Calculated properties

At the r²SCAN+rVV10 level, BaTi5O11 (P21/c) shows a bulk modulus of 146 GPa.

According to r²SCAN+rVV10, Ge4SiS6 (Cc) has a calculated band gap of 1.70 eV.

At the r2SCAN level, RuNbO4 (C2/m) shows a bulk modulus of 222 GPa.

At the r2SCAN level, the (111) surface plane of HfTeO5 (Cc) shows a surface energy of 1.03 J/m².

At the HSE06 level, Ba16Hf3Ti12SiO48 (Cm) (no spin) shows a density of 6.48 g/cm³.

At the r²SCAN+rVV10 level, the (201) surface plane of LuRhGe (Pnma) shows a surface energy of 1.88 J/m².

According to r2SCAN, the (10-14) surface plane of Zr2Mn3Ir (R-3m) has a surface energy of 2.17 J/m².

At the r2SCAN level, the (02-23) surface plane of Ti2Mn4Al3 (P-3m1) shows a surface energy of 1.73 J/m².